DFT results

At the HSE level, Si4Ge3C (P-43m) (remark: doubtful) shows a computed bandgap energy of 0.30 eV. At the SCAN0 level, sodium calcium lanthanum bromide (NaCaLaBr6) (P3) shows a computed bandgap energy of 6.07 eV. According to HSE, B2NP (Pmn21) has a computed bandgap energy of 1.22 eV. As measured, LiCdP (half-Heusler, F-43m) has a band gap of 1.3 eV. At the r²SCAN level, lithium cadmium phosphide (LiCdP) (R-3m) shows a computed bandgap energy of 1.39 eV. According to HSE, Ca3BAsO3 (P63/mmc) has a computed bandgap energy of 3.06 eV. At the TASK level, scandium cadmium aluminum oxide (ScCd3AlO6) (R3m) (at p = 4 GPa) shows a computed bandgap energy of 1.89 eV. According to HSE, CaAu3Al2 (P6/mmm) has a computed bandgap energy of 0.00 eV. According to HSE, lithium niobate-type zinc metagermanate (-2% [11-20] uniaxial strain) has a computed bandgap energy of 3.71 eV. At the r²SCAN level, ZnCd2S3 (P-3m1) shows a computed bandgap energy of 0.54 eV. At the HSE level, ordered In0.25Al0.75As (P3m1) shows a computed bandgap energy of 1.80 eV. At the rVV10 level, Sn2PdTeS4Se (P1) (remark: doubtful: the gap is so narrow that the bands may be crossed or inverted) shows a computed bandgap energy of 0.12 eV. At the evGW0@r2SCAN level, calcium magnesium sulfide (Ca2MgS3) (Immm) shows a computed bandgap energy of 4.73 eV. According to MS1, lanthanum niobium sulfide (LaNbS4) (C2/c) has a computed bandgap energy of 0.82 eV. According to HSE, Ba2SeH2 (I4/mmm) has a computed bandgap energy of 2.95 eV. At the PBE0 level, iron dioxide (FeO2) (P42nm) (-0.8% [100] uniaxial strain) shows a computed bandgap energy of 1.98 eV. According to PBEsol+SOC, magnesium neodymium cobalt phosphide (MgNdCo2P2) (P-3m1) has a computed bandgap energy of 0.00 eV.